| Formula | Symmetry | Functional | Result |
|---|---|---|---|
| (001) monoclinic Ce<sub>2</sub>Ni<sub>5</sub>B<sub>4</sub> surface | C2/m, No. 12 | RPBE | RPBE ΔE<sub>ads</sub>(*H) -0.82 eV |
| orthorhombic La<sub>2</sub>RuN<sub>3</sub> | Immm, No. 71 | r2SCAN | density 7.50 g/cm³; E<sub>hull</sub> (compound itself excluded from the hull) -31 meV atom⁻¹; crystal binding energy relative to isolated atoms 5.86 eV per atom; Fermi-level density of states 0.03 per eV per atom |